First-principles data

When Co(CO)3(NO) adsorbed on bare (111) face of copper (0.88 nm² supercell) is calculated with transition-state theory on optB88-vdW//r²SCAN+rVV10 (remark: not checked against measurements), the log10 of the rate constant of molecular desorption in s⁻¹ (150 °C) is 12.3.
When MoO2Cl2 adsorbed on a full inhibitor layer of butylphosphonic acid (bound by BuPO3H2 → PC4H10O3* + ½ H2; 5.6 per nm²) on clean (100) surface of TiN (1.78 nm² supercell) is calculated with transition-state theory on r²SCAN+rVV10 (remark: not checked against measurements; with estimated vibrations), the log10 of the rate constant of molecular desorption in s⁻¹ (250 °C) is 12.8.
We ran transition-state theory on r²SCAN+rVV10 on methoxo(methyl)bis(methylcyclopentadienyl)hafnium adsorbed on a full inhibitor layer of bis(dimethylamino)dimethylsilane (bound by SiMe2(NMe2)2 + H* → SiC4H12N* + C2H7N; 1.7 per nm²) on a-HfO2 (6.7 OH/nm²) (1.19 nm² supercell) (remark: not checked against measurements; one patch of a glass that a learned potential made; with estimated vibrations) and found that its log10 of the rate constant of molecular desorption in s⁻¹ (150 °C) is 11.7.
We ran transition-state theory on ωB97M-V//r²SCAN+rVV10 on H2 adsorbed on β-Si3N4(0001) with 6.0 OH and 6.0 NH per nm², carrying the product of O-H* + Ru(tmm)(CO)3 → O-Ru(CO)3(tmm·H)* (1.50 nm² supercell) (remark: not checked against measurements; the slab has a lower form) and found that its log10 of the rate constant of molecular desorption in s⁻¹ (150 °C) is 12.7, its log10 of the rate constant of molecular desorption in s⁻¹ (250 °C) is 12.7, its log10 of the rate constant of molecular desorption in s⁻¹ (350 °C) is 12.7 and its log10 of the rate constant of molecular desorption in s⁻¹ (450 °C) is 12.7.
When Mo(CO)6 adsorbed on Cl-terminated α-cristobalite SiO2(101) (4.9 Cl/nm²) (1.63 nm² supercell) is calculated with transition-state theory on HSE06-D3(BJ)//r²SCAN+rVV10 (remark: not checked against measurements), the log10 of the rate constant of molecular desorption in s⁻¹ (150 °C) is 11.8 and the log10 of the rate constant of molecular desorption in s⁻¹ (250 °C) is 12.8.
We ran transition-state theory on rev-vdW-DF2//r²SCAN+rVV10 on MoCl5 adsorbed on a full inhibitor layer of acetylacetone (enol) (bound by Hacac → C5H7O2* + ½ H2; 2.4 per nm²) on bare (111) face of platinum (1.67 nm² supercell) (remark: not checked against measurements; with estimated vibrations) and found that its log10 of the rate constant of molecular desorption in s⁻¹ (250 °C) is 12.4.
When bis(2,4-dimethylpentadienyl)ruthenium adsorbed on a full inhibitor layer of butanethiol (bound by BuSH → C4H9S* + ½ H2; 5.7 per nm²) on bare (0001) face of ruthenium (1.57 nm² supercell) is calculated with transition-state theory on optB88-vdW//r²SCAN+rVV10 (remark: not checked against measurements; with estimated vibrations), the log10 of the rate constant of molecular desorption in s⁻¹ (150 °C) is 11.6.
When Mo(CO)6 adsorbed on a full inhibitor layer of benzenethiol (bound by PhSH → C6H5* + S* + ½ H2; 2.0 per nm²) on bare Mo(110) (1.54 nm² cell) is calculated with transition-state theory on rev-vdW-DF2//r²SCAN+rVV10 (remark: not checked against measurements; with estimated vibrations), the log10 of the rate constant of molecular desorption in s⁻¹ (150 °C) is 12.9.
When (cyclopentadienyl)tris(dimethylamido)hafnium adsorbed on a full inhibitor layer of butylphosphonic acid (bound by BuPO3H2 → PC4H10O3* + ½ H2; 5.4 per nm²) on bare (110) face of tungsten (1.48 nm² supercell) is calculated with transition-state theory on optB88-vdW//r²SCAN+rVV10 (remark: not checked against measurements; with estimated vibrations), the log10 of the rate constant of molecular desorption in s⁻¹ (150 °C) is 9.6, the log10 of the rate constant of molecular desorption in s⁻¹ (250 °C) is 11.5 and the log10 of the rate constant of molecular desorption in s⁻¹ (350 °C) is 12.7.
We ran transition-state theory on optB88-vdW//r²SCAN+rVV10 on MoO2Cl2 adsorbed on a full inhibitor layer of hexamethyldisilazane (bound by SiMe3(NHSiMe3) + H* → SiC3H9* + SiC3H11N; 2.7 per nm²) on a-Al2O3 (7.2 OH/nm²) (1.11 nm² supercell) (remark: not checked against measurements; one patch of a glass that a learned potential made; the slab has a lower form; with estimated vibrations) and found that its log10 of the rate constant of molecular desorption in s⁻¹ (250 °C) is 12.5.
When bis(ethylcyclopentadienyl)ruthenium adsorbed on a full inhibitor layer of bis(dimethylamino)dimethylsilane (bound by SiMe2(NMe2)2 + H* → SiC4H12N* + C2H7N; 3.1 per nm²) on a-Ta2O5 (4.7 OH/nm²) (1.27 nm² supercell) is calculated with transition-state theory on ωB97M-V//r²SCAN+rVV10 (remark: not checked against measurements; one patch of a glass that a learned potential made; the slab has a lower form; with estimated vibrations), the log10 of the rate constant of molecular desorption in s⁻¹ (150 °C) is 10.7 and the log10 of the rate constant of molecular desorption in s⁻¹ (250 °C) is 12.2.
When 3-hexyne adsorbed on Si(100)-(2×1) with H-Si-Si-H surface dimers (one H per dimer atom) (1.18 nm² supercell) is calculated with transition-state theory on HSE06-D3(BJ)//r²SCAN+rVV10 (remark: not checked against measurements), the log10 of the rate constant of molecular desorption in s⁻¹ (150 °C) is 11.9 and the log10 of the rate constant of molecular desorption in s⁻¹ (250 °C) is 12.7.
When H2 adsorbed on θ-TaN(0001), with a full layer of NH in the places of the next N (0.89 nm² supercell) is calculated with transition-state theory on r²SCAN+rVV10 (remark: not checked against measurements), the log10 of the rate constant of molecular desorption in s⁻¹ (350 °C) is 13.0 and the log10 of the rate constant of molecular desorption in s⁻¹ (450 °C) is 12.9.